DFT results

gas-phase reaction RhCp(C2H4)2 + NH3 → Rh(NH2)(C2H4)2 + CpH by ωB97M-V//PBE0-D3(BJ) (remark: not checked against measurements; the saddle lies below the separated products; the barrier from the reactants' complex may be much higher) => ΔH‡ (298 K), one step, relative to separated reactants 165.2 kJ mol⁻¹, activation Gibbs energy ΔG‡ at 298 K and 1 bar for a single step, with separated reactants as the zero of energy 213 kJ mol⁻¹, activation Gibbs energy ΔG‡ at 500 K and 1 bar for a single step, with separated reactants as the zero of energy 246 kJ mol⁻¹, activation Gibbs energy ΔG‡ at 700 K and 1 bar for a single step, with separated reactants as the zero of energy 278 kJ mol⁻¹
protolytic ligand substitution of NbF5(g) with (CH3)2NNH2(g) that produces Nb(CH3N(CH3)NH)F4(g) and releases HF(g) by CCSD(T)//ωB97X-D3(BJ) (remark: the same calculation in ωB97M-V missed its lab check on activation energies; the saddle lies below the separated products; its basis overbinds saddles with such heavy atoms, so the barrier is probably too low) => singlet TS enthalpy relative to isolated reactants (T = 298 K) -12.5 kJ mol⁻¹
gas-phase reaction PCl3 + HF → PFCl2 + HCl by CCSD(T)//PBE0-D3(BJ) (remark: not checked against measurements; the barrier from the reactants' complex may be much higher) => ΔH‡ (298 K), one step, relative to separated reactants 154.2 kJ mol⁻¹
gas-phase oxidative addition RhCp(CO) + CH3OH → RhH(CH3O)Cp(CO) by CCSD(T)//ωB97X-D3(BJ) (remark: the same calculation in ωB97M-V missed its lab check on activation energies; its basis overbinds saddles with such heavy atoms, so the barrier is probably too low) => singlet TS enthalpy relative to isolated reactants (T = 298 K) -5.9 kJ mol⁻¹
gas-phase reaction AlH2(vinyl) → AlH + C2H4 by PBE0-D3(BJ)//ωB97M-V (remark: not checked against measurements) => ΔH‡ (298 K), one step 259.2 kJ mol⁻¹
protolytic elimination of CH3CHCH2 from Rh(CH2CHCH2)3 + HCl to form Rh(CH2CHCH2)2Cl in the gas phase by PW6B95-D3(BJ)//ωB97X-D3(BJ) (remark: the same calculation in ωB97M-V missed its lab check on activation energies) => singlet TS enthalpy relative to isolated reactants (T = 298 K) 35.1 kJ mol⁻¹
the gas-phase oxidative addition IrCl3 + NH3 → IrH(NH2)Cl3 by r2SCAN-D4//ωB97X-D3(BJ) (remark: the same calculation in ωB97M-V missed its lab check on activation energies; strong spin-orbit coupling is left out) => enthalpy of activation at 298 K (triplet pathway, from separated reactants) -37.9 kJ mol⁻¹
protolytic elimination of HCl from WOCl4 + H2O2 to form WO(OOH)Cl3 in the gas phase by PBE0-D3(BJ)//ωB97X-D3(BJ) (remark: the same calculation in ωB97M-V missed its lab check on activation energies) => singlet TS enthalpy relative to isolated reactants (T = 298 K) 15.5 kJ mol⁻¹